crystal; method; remark; result
amorphous As50Te50; r²SCAN+rVV10; a learned potential made the glass; "gravimetric density 5.349 g/cc; Young's modulus of elasticity 20.0 GPa; mean coordination number (MCN) 2.55; formation energy 0.122 eV per atom"
amorphous Y0.55Hf0.45O1.109N0.41; r²SCAN with HSE06's shift; a learned potential made the glass; "theoretical Tauc gap 3.77 eV; refractive index n at λ = 633 nm 2.214"
amorphous Ge42Ga19Ag5Se34; r²SCAN with HSE06's shift; a learned potential made the glass; refractive index n at λ = 1550 nm 4.312
amorphous Ga26Ge6Si6Se62; r²SCAN with HSE06's shift; a learned potential made the glass; refractive index n at λ = 1550 nm 2.436
amorphous Ba50Hf50 oxide; r²SCAN with HSE06's shift; a learned potential made the glass; "theoretical Tauc gap 4.98 eV; refractive index n at λ = 633 nm 1.917"
amorphous Zn69In24W7 oxide; r²SCAN+rVV10; a learned potential made the glass; "gravimetric density 6.153 g/cc; Young's modulus of elasticity 88.1 GPa; mean number of nearest neighbours around a cation 4.58; mean bond distance 2.019 Å; formation energy -1.68 eV per atom"
amorphous 45.5La2O3–36.4Al2O3–18.2SiO2 (mol%); r²SCAN; a learned potential made the glass; formation energy -3.415 eV per atom
amorphous 64.7HfO2–11.6Al2O3–19.7ZrO2–4Nb2O5 (mol%); r²SCAN; a learned potential made the glass; zero-frequency dielectric constant 17.5
amorphous As37Si11.5Se51.5; a learned potential; -; "specific mass 3.826 g/cc; atomic density (N) 32.17 atoms/nm³; average CN 2.604"
amorphous La34Hf31Zr25Si10 oxide; r²SCAN; a learned potential made the glass; zero-frequency dielectric constant 20.9
amorphous 76SiO2–24MgO (mol%); r²SCAN with HSE06's shift; a learned potential made the glass; "theoretical Tauc gap 6.51 eV; refractive index n at λ = 633 nm 1.508"
amorphous 87.5HfO2–8.3SiO2–4.2Ta2O5 (mol%); r²SCAN+rVV10; a learned potential made the glass; "gravimetric density 8.894 g/cc; Young's modulus of elasticity 143 GPa; mean number of nearest neighbours around a cation 6.21; mean bond distance 2.075 Å; formation energy -3.60 eV per atom"
amorphous 71HfO2–24TiO2–5SiO2 (mol%); r²SCAN+rVV10; a learned potential made the glass; "gravimetric density 7.775 g/cc; Young's modulus of elasticity 133 GPa; mean number of nearest neighbours around a cation 6.03; mean bond distance 2.051 Å; formation energy -3.58 eV per atom"
amorphous Al0.72Sr0.17Ca0.11O1.129N0.154; r²SCAN; a learned potential made the glass; zero-frequency dielectric constant 9.64
amorphous 75.6ZnO–20.7HfO2–3.6Ga2O3 (mol%); r²SCAN; a learned potential made the glass; zero-frequency dielectric constant 14.4
amorphous 78.6Al2O3–21.4SrO (mol%); r²SCAN+rVV10; a learned potential made the glass; "gravimetric density 3.307 g/cc; Young's modulus of elasticity 129 GPa; mean number of nearest neighbours around a cation 4.83; mean bond distance 1.963 Å; formation energy -3.24 eV per atom"
amorphous 90.5Ga2O3–9.5MgO (mol%); r²SCAN; a learned potential made the glass; zero-frequency dielectric constant 11.2
amorphous Ge20As19Se37S24; r²SCAN; a learned potential made the glass; zero-frequency dielectric constant 8.08
amorphous Zr54Hf38Ba8 oxynitride with 50% N; r²SCAN with HSE06's shift; a learned potential made the glass; "theoretical Tauc gap 3.08 eV; refractive index n at λ = 633 nm 2.520"
amorphous 68TiO2–28.9HfO2–3.1La2O3 (mol%); r²SCAN; a learned potential made the glass; zero-frequency dielectric constant 24.4
amorphous 67.4SnO2–12.8Ga2O3–16.3HfO2–3.5In2O3 (mol%); r²SCAN+rVV10; a learned potential made the glass; "gravimetric density 6.804 g/cc; Young's modulus of elasticity 136 GPa; mean number of nearest neighbours around a cation 5.72; mean bond distance 2.051 Å; formation energy -2.09 eV per atom"
amorphous 28.2In2O3–43.6ZnO–28.2SnO2 (mol%); r²SCAN+rVV10; a learned potential made the glass; "gravimetric density 6.514 g/cc; Young's modulus of elasticity 105 GPa; mean number of nearest neighbours around a cation 5.24; mean bond distance 2.091 Å; formation energy -1.72 eV per atom"
amorphous Si20Se50Te30; r²SCAN with HSE06's shift; a learned potential made the glass; refractive index n at λ = 1550 nm 2.796
amorphous 67SiO2–13.6Na2O–19.3BaO (mol%); r²SCAN; a learned potential made the glass; zero-frequency dielectric constant 7.18